DFT results

Task: estimate the DFT (PBEsol) result for In2ZnLaCd [I-4m2].
Answer: frequency of the lowest Γ-point optical mode (negative values denote imaginary frequencies) 19.71 cm-1

Task: estimate the PET-OMat-S (machine-learned potential) result for Mn2Ge [P63/mmc].
Answer: frequency of the lowest Γ-point optical mode (negative values denote imaginary frequencies) 56.42 cm-1

Task: estimate the PET-OMAD-S (machine-learned potential) result for In2PAs [C2/m].
Answer: frequency of the lowest Γ-point optical mode (negative values denote imaginary frequencies) 34.90 cm-1, orientation-averaged phonon thermal conductivity at 300 K 9.595 W/(m K) and direction-averaged lattice contribution to the thermal conductivity at 300 K with every element isotopically pure 9.606 W/(m K)

Task: estimate the DFT (r2SCAN) result for blue gold (In2Au) (+1.6% uniaxial strain parallel to [111]).
Answer: frequency of the lowest Γ-point optical mode (negative values denote imaginary frequencies) 113.3 cm-1

Q: What does DFT (LDA) give for TaAu3Te4 [P-43m]?
A: The frequency of the lowest Γ-point optical mode (negative values denote imaginary frequencies) is 38.09 cm-1.

Q: What does DFT (PBEsol) give for Al3AgTi2 [Cmmm] (+0.75% isotropic strain within the (010) plane)?
A: The frequency of the lowest Γ-point optical mode (negative values denote imaginary frequencies) is 115.0 cm-1.

Task: estimate the MACE-MPA-0 (machine-learned potential) result for CdCu2GeSe3Te [Cm].
Answer: frequency of the lowest Γ-point optical mode (negative values denote imaginary frequencies) 45.78 cm-1

Task: estimate the DFT (r2SCAN) result for Nb2C [P-3m1].
Answer: frequency of the lowest Γ-point optical mode (negative values denote imaginary frequencies) 154.5 cm-1

Q: What does DFT (PBEsol) give for Ca2GaIO6 [R3]?
A: The frequency of the lowest Γ-point optical mode (negative values denote imaginary frequencies) is 92.29 cm-1, the average electronic part of the relative permittivity is 4.044, the directionally averaged long-wavelength refractive index is 2.011 and the Δn (ne − no) is -0.115.

Q: What does PET-OMAD-S (machine-learned potential) give for GaCu2BS4 [I-4]?
A: The frequency of the lowest Γ-point optical mode (negative values denote imaginary frequencies) is 84.78 cm-1, the orientation-averaged phonon thermal conductivity at 300 K is 6.819 W/(m K), the in-plane (⊥ c) lattice thermal conductivity at 300 K is 6.712 W/(m K), the c-axis lattice thermal conductivity at 300 K is 7.033 W/(m K) and the direction-averaged lattice contribution to the thermal conductivity at 300 K with every element isotopically pure is 6.885 W/(m K).

Task: estimate the PET-OMat-S (machine-learned potential) result for IrV6Ge [Pm-3].
Answer: frequency of the lowest Γ-point optical mode (negative values denote imaginary frequencies) 127.8 cm-1

Task: estimate the rVV10 result for beta-InSe [P63/mmc] (+1% [11-20] uniaxial strain, lateral dimensions fixed).
Answer: frequency of the lowest Γ-point optical mode (negative values denote imaginary frequencies) 15.64 cm-1

Task: estimate the GFN1-xTB (tight binding) result for ordered In0.5Al0.5P0.25As0.75 [R3m].
Answer: frequency of the lowest Γ-point optical mode (negative values denote imaginary frequencies) 11.58 cm-1

Q: What does DFT (r2SCAN) give for ordered ZnSn0.5Si0.5As2 [I-42m] (P = 1 GPa)?
A: The frequency of the lowest Γ-point optical mode (negative values denote imaginary frequencies) is 70.23 cm-1.

Q: What does MACE-MPA-0+D3(BJ) (machine-learned potential) give for TlIn3H4Te4 [P1] (remark: doubtful: it relaxed to a cell whose proportions differ from the given one's by over 8%)?
A: The frequency of the lowest Γ-point optical mode (negative values denote imaginary frequencies) is -79.50 cm-1.

When MgGeO3 (phase not stated) is measured, the refractive index is 1.755 (at 589 nm, middle principal value).
Task: estimate the DFT (PBEsol) result for perovskite MgGeO3 [Pnma].
Answer: frequency of the lowest Γ-point optical mode (negative values denote imaginary frequencies) -59.12 cm-1, average electronic part of the relative permittivity 4.101 and directionally averaged long-wavelength refractive index 2.025